Simulation summary

crystal; space group; case; method; highest principal long-wave refractive index; energy of the single oscillator that stands for its dispersion [eV]
triclinic Pb2K6O5; P-1, #2; -; r²SCAN with the gap of HSE06, with independent particles; 1.91; 5.9
1:2 ordered perovskite Ta2MgBa3O9; -; -; r²SCAN with the gap of HSE06, with independent particles; 2.04; 9.5
monoclinic WK2O4; C2/m, #12; -; r²SCAN with the gap of HSE06, with independent particles; 1.71; 10.4
cubic Cd2Ge3O8; P4332, #212; -; r²SCAN with the gap of HSE06, with independent particles; 1.88; 9.4
Ba3CaTiWO9; P63mc; -; r²SCAN with the gap of HSE06, with independent particles; 2.03; 8.9
Sr3WO6; Cc; -; r²SCAN with the gap of HSE06, with independent particles; 2.00; 8.8
orthorhombic MoSr3N4; Pbca, #61; -; r²SCAN with the gap of HSE06, with independent particles; 2.31; 6.3
orthorhombic Zn2SrO3; Immm, #71; -; r²SCAN with the gap of HSE06, with independent particles; 1.97; 8.9
stishovite (SiO2); P42/mnm, #136; -; r²SCAN with the gap of HSE06, with independent particles; 1.79; 16.2
Sr2YTaO6; I4/m; -; r²SCAN with the gap of HSE06, with independent particles; 1.97; 9.7
cubic ZrBaO3; -; -; r²SCAN with the gap of HSE06, with independent particles; 2.03; 9.5
monoclinic GaAgOS; P21/c, #14; -; r²SCAN with the gap of HSE06, with independent particles; 2.34; 5.7
hafnon (HfSiO4); -; -; r²SCAN with the gap of HSE06, with independent particles; 1.90; 12.2
diopside (MgCaSi2O6); -; -; r²SCAN with the gap of HSE06, with independent particles; 1.68; 13.5
tetragonal ordered MgTe0.75Se0.25; P-4m2, #115; gap: G0W0; r²SCAN+rVV10 with the gap of G0W0@r²SCAN, with independent particles; 2.13; 7.0
triclinic Ga4Sr3O9; P-1, #2; -; r²SCAN with the gap of HSE06, with independent particles; 1.74; 10.5